{"formula": "Cd3SSe2", "sg": "Cc", "case": "(010) face, 6.4 Å film", "xc": "DFT-HSE06", "computed lowest direct band-gap energy E_dir [eV]": 2.381}
{"formula": "NaKCsP", "sg": "P-3m1", "case": "(10-10) face, 9.0 Å film", "xc": "HSE12s", "computed lowest direct band-gap energy E_dir [eV]": 0.459}
{"formula": "ordered Cs0.5Na2.5Bi", "sg": "P3m1", "case": "(11-20) face, 13.6 Å film", "xc": "DFT-HSE06", "computed lowest direct band-gap energy E_dir [eV]": 0.250}
{"formula": "InBP2", "sg": "P3m1", "case": "(11-20) face, 5.4 Å film", "xc": "DFT-HSE06", "computed lowest direct band-gap energy E_dir [eV]": 0.785}
{"formula": "rutile TiO2", "xc": "DFT-HSE06", "computed lowest direct band-gap energy E_dir [eV]": 3.380, "measured": "smallest direct gap = 3.2 eV (rutile)"}
{"formula": "TiLi2N2", "sg": "P-3m1", "case": "(11-20) face, 7.6 Å film", "xc": "HSE12s", "computed lowest direct band-gap energy E_dir [eV]": 2.245}
{"formula": "ZnCdMgSe3", "sg": "P6_3mc", "case": "(10-10) face, 10.8 Å film", "xc": "DFT-HSE06", "computed lowest direct band-gap energy E_dir [eV]": 2.501}
{"formula": "CaMgGe", "sg": "P4/nmm", "xc": "DFT-HSE06", "computed lowest direct band-gap energy E_dir [eV]": 0.562}
{"formula": "Rb2HOCl", "sg": "P2_1/m", "xc": "HSE12s", "computed lowest direct band-gap energy E_dir [eV]": 5.417}
{"formula": "HgSe", "sg": "Pmn2_1", "case": "(100) face, 15.8 Å film", "xc": "DFT-r2SCAN", "computed lowest direct band-gap energy E_dir [eV]": 0.511, "measured": "bulk HgSe (F-43m): band gap = 0.0 eV (zero-gap material)"}
{"formula": "ZnNa2SiSe4", "sg": "I-4", "case": "(100) face, 6.7 Å film", "xc": "DFT-HSE06", "computed lowest direct band-gap energy E_dir [eV]": 3.324}
{"formula": "ordered GaP0.75Sb0.25", "sg": "I-42m", "case": "(100) face, 14.0 Å film", "xc": "DFT-r2SCAN", "computed lowest direct band-gap energy E_dir [eV]": 0.496}
{"formula": "Mg2C", "sg": "Fm-3m", "case": "(110) face, 11.5 Å film", "xc": "HISS", "computed lowest direct band-gap energy E_dir [eV]": 1.496}
{"formula": "Pb3Sn2S2Te3", "sg": "Cm", "xc": "DFT-r2SCAN", "computed lowest direct band-gap energy E_dir [eV]": 0.399}
{"formula": "SrGeF", "case": "(11-20) surface slab, about 8 Å thick (on the ordered crystal's own axes)", "xc": "DFT-HSE06", "computed lowest direct band-gap energy E_dir [eV]": 0.781}
{"formula": "TaLaO4", "sg": "I4_1/a", "case": "(001) face, 11.5 Å film", "xc": "DFT-PBEsol", "computed lowest direct band-gap energy E_dir [eV]": 4.285}
{"formula": "MgHgI2", "case": "(11-20) film, about 8 Å thick (on the ordered crystal's own axes)", "xc": "r²SCAN+D3(BJ)", "computed lowest direct band-gap energy E_dir [eV]": 2.518}
{"formula": "Mo3S5Te", "sg": "Cm", "case": "two-dimensional (2D) nanosheet, 1 layer", "xc": "rVV10", "computed lowest direct band-gap energy E_dir [eV]": 1.502}
{"formula": "CuBiS2", "sg": "R-3m", "case": "(11-20) surface, 10.4 Å film", "xc": "DFT-PBEsol", "computed lowest direct band-gap energy E_dir [eV]": 0.573, "measured": "bulk CuBiS2 (Pnma): band gap = 1.65 eV (approximate value)"}
{"formula": "Tl3Cs2Cl5", "sg": "C2/m", "case": "(010) face, 9.1 Å film", "xc": "DFT-HSE06", "computed lowest direct band-gap energy E_dir [eV]": 4.546}
{"formula": "Ca2NF", "sg": "Fd-3m", "case": "(001) face, 4.9 Å film", "xc": "DFT-r2SCAN", "computed lowest direct band-gap energy E_dir [eV]": 1.383}
{"formula": "thortveitite-type Sc2Ge2O7", "case": "(110) face, 5.1 Å film", "xc": "HSEsol", "computed lowest direct band-gap energy E_dir [eV]": 5.575}
{"formula": "LaK3Br6", "sg": "R-3", "case": "(11-20) face, 4.1 Å film", "xc": "DFT-HSE06", "computed lowest direct band-gap energy E_dir [eV]": 3.616}
{"formula": "ordered Hf0.8Zr0.2Se1.6Te0.4", "sg": "Cm", "case": "two-dimensional (2D) nanosheet, 1 layer", "xc": "HSE06+D3(BJ)", "computed lowest direct band-gap energy E_dir [eV]": 0.516}